Simulation summary

Rb2Li2GeO4 (P-1, no. 2) / ensemble Monte Carlo (on r²SCAN's valleys corrected by HSE06) / fall of the electrons' velocity between the field of its maximum and twice that field at 600 K: 25 % / maximum drift velocity of electrons at 600 K: 1.285 10⁷ cm/s / field at which electrons reach 90% of their maximum velocity at 600 K: 710 kV/cm / electron mobility along the field by Monte Carlo at 600 K: 18 cm²/(V s) / field at the electrons' peak velocity at 600 K: 960 kV/cm / mean energy of electrons at 100 kV/cm and 600 K: 0.083 eV